DFT results

| Formula | Space group | Case | Method | Result |
|---|---|---|---|---|
| Y1.5In0.5O3 | #206 | random solid solution | r2SCAN | mean nearest-neighbour Y–O distance 2.28 angstrom; mean nearest-neighbour In–O distance 2.22 angstrom |
| V0.722Cr0.278Si2 | #180 | random solid solution | r2SCAN | mean nearest-neighbour V–Si distance 2.55 angstrom; mean nearest-neighbour Cr–Si distance 2.54 angstrom |
| Ca0.125Sr0.875V4O9 | #85 | random solid solution | r2SCAN+U | mean nearest-neighbour Ca–O distance 2.47 angstrom; mean nearest-neighbour Sr–O distance 2.57 angstrom |
| Hf0.233Mg0.767Rh | #221 | random solid solution | r2SCAN | mean nearest-neighbour Hf–Rh distance 2.70 angstrom; mean nearest-neighbour Mg–Rh distance 2.71 angstrom |
| Nb3Te0.75Au0.25 | #223 | random solid solution | r2SCAN | mean nearest-neighbour Nb–Te distance 2.94 angstrom; mean nearest-neighbour Nb–Au distance 2.93 angstrom |
| LuAg3Au | #87 | random solid solution | r2SCAN | mean nearest-neighbour Lu–Ag distance 3.00 angstrom; mean nearest-neighbour Lu–Au distance 2.93 angstrom; mean separation between nearest-neighbor silver atoms 2.96 angstrom; mean nearest-neighbour Ag–Au distance 2.98 angstrom; mean separation between nearest-neighbor gold atoms 3.02 angstrom |
| Hf0.233Zr0.767N | #225 | random solid solution | r2SCAN | mean nearest-neighbour Hf–N distance 2.26 angstrom; mean nearest-neighbour Zr–N distance 2.30 angstrom |
| BP0.762As0.238O4 | #82 | random solid solution | r2SCAN | mean nearest-neighbour P–O distance 1.53 angstrom; mean nearest-neighbour As–O distance 1.68 angstrom |
| In0.104Ga0.896Se | P-6m2 | random alloy | r2SCAN+rVV10 | mean nearest-neighbour In–Ga distance 2.59 angstrom; mean nearest-neighbour In–Se distance 2.63 angstrom; mean separation between nearest-neighbor gallium atoms 2.44 angstrom; mean nearest-neighbour Ga–Se distance 2.46 angstrom |
| Cu2ZnSi0.875Ge0.125S4 | #31 | random solid solution | r2SCAN | mean nearest-neighbour Si–S distance 2.15 angstrom; mean nearest-neighbour Ge–S distance 2.24 angstrom |
| Cu2ZnSn0.375Ge0.625S4 | I-4 | random alloy | r2SCAN | mean nearest-neighbour Sn–S distance 2.43 angstrom; mean nearest-neighbour Ge–S distance 2.26 angstrom |
| Ge0.896Sn0.104Se | #62 | random solid solution | r2SCAN+rVV10 | mean nearest-neighbour Ge–Se distance 2.56 angstrom; mean nearest-neighbour Sn–Se distance 2.76 angstrom |
| Ta0.5Cr1.5AlC | #194 | random solid solution | r2SCAN | mean nearest-neighbour Ta–C distance 2.11 angstrom; mean nearest-neighbour Cr–C distance 2.02 angstrom |
| AgGaTe0.5S1.5 | #122 | random solid solution | r2SCAN+rVV10 | mean nearest-neighbour Ag–Te distance 2.77 angstrom; mean nearest-neighbour Ag–S distance 2.56 angstrom; mean nearest-neighbour Ga–Te distance 2.58 angstrom; mean nearest-neighbour Ga–S distance 2.30 angstrom |
| Sc0.733Ca0.267S | Fm-3m | random alloy | r2SCAN | mean nearest-neighbour Sc–S distance 2.64 angstrom; mean nearest-neighbour Ca–S distance 2.73 angstrom |
| Cu2Cd0.333Mg0.667SiSe4 | #31 | random solid solution | r2SCAN | mean nearest-neighbour Cd–Se distance 2.66 angstrom; mean nearest-neighbour Mg–Se distance 2.59 angstrom |
| Mg0.125Zn0.875SiP2 | #122 | random solid solution | r2SCAN | mean nearest-neighbour Mg–P distance 2.48 angstrom; mean nearest-neighbour Zn–P distance 2.37 angstrom |
| Zr0.733Ti0.267N | #225 | random solid solution | r2SCAN | mean nearest-neighbour Zr–N distance 2.27 angstrom; mean nearest-neighbour Ti–N distance 2.21 angstrom |
| Nb0.5Ta0.5Al3 | #139 | random solid solution | r2SCAN | mean nearest-neighbour Nb–Al distance 2.82 angstrom; mean nearest-neighbour Ta–Al distance 2.82 angstrom |
| Ba2Y0.25Tm0.75RuO6 | Fm-3m | random alloy | r2SCAN | mean nearest-neighbour Y–O distance 2.21 angstrom; mean nearest-neighbour Tm–O distance 2.19 angstrom |
| Hf0.25Zr0.75SiO4 | #141 | random solid solution | r2SCAN | mean nearest-neighbour Hf–O distance 2.19 angstrom; mean nearest-neighbour Zr–O distance 2.20 angstrom |
| Ga1.875Y0.125Se3 | #9 | random solid solution | r2SCAN | mean nearest-neighbour Ga–Se distance 2.43 angstrom; mean nearest-neighbour Y–Se distance 2.74 angstrom |
| Cu2ZnSiSe0.417S3.583 | #31 | random solid solution | r2SCAN | mean nearest-neighbour Cu–Se distance 2.41 angstrom; mean nearest-neighbour Cu–S distance 2.29 angstrom; mean nearest-neighbour Zn–Se distance 2.44 angstrom; mean nearest-neighbour Zn–S distance 2.35 angstrom; mean nearest-neighbour Si–Se distance 2.28 angstrom; mean nearest-neighbour Si–S distance 2.15 angstrom |
| Ag2Zn0.5Fe0.5SiS4 | #7 | random solid solution | r2SCAN | mean nearest-neighbour Zn–S distance 2.34 angstrom; mean nearest-neighbour Fe–S distance 2.33 angstrom |
| Si0.967W0.033C | #216 | random solid solution | r2SCAN | mean nearest-neighbour Si–C distance 1.89 angstrom; mean nearest-neighbour W–C distance 2.03 angstrom |
| Fe0.75Zn0.25Ta2O6 | #136 | random solid solution | r2SCAN+U | mean nearest-neighbour Fe–O distance 2.14 angstrom; mean nearest-neighbour Zn–O distance 2.12 angstrom |
| Ti0.75Ta2.25AlC2 | #194 | random solid solution | r2SCAN | mean nearest-neighbour Ti–C distance 2.16 angstrom; mean nearest-neighbour Ta–C distance 2.19 angstrom |
| Al0.867Ru0.133As | #216 | random solid solution | r2SCAN | mean nearest-neighbour Al–As distance 2.46 angstrom; mean nearest-neighbour Ru–As distance 2.38 angstrom |
| Ga0.75Fe0.25As | #216 | random solid solution | r2SCAN | mean nearest-neighbour Ga–As distance 2.45 angstrom; mean nearest-neighbour Fe–As distance 2.42 angstrom |
| BaY1.5La0.5PdO5 | #127 | random solid solution | r2SCAN | mean nearest-neighbour Y–O distance 2.42 angstrom; mean nearest-neighbour La–O distance 2.52 angstrom |
| LuNi0.25Co0.75O3 | #62 | random solid solution | r2SCAN+U | mean nearest-neighbour Ni–O distance 1.96 angstrom; mean nearest-neighbour Co–O distance 1.94 angstrom |
| NiAl0.233Sc0.767 | #221 | random solid solution | r2SCAN | mean nearest-neighbour Ni–Al distance 2.59 angstrom; mean nearest-neighbour Ni–Sc distance 2.70 angstrom |